Simulation summary

Compound, Space group, System, Theory, Ionization energy [eV]
SnGeSb2Te5(010) surface, Cm, film thickness 6.2 Å, DFT (PBE), 4.53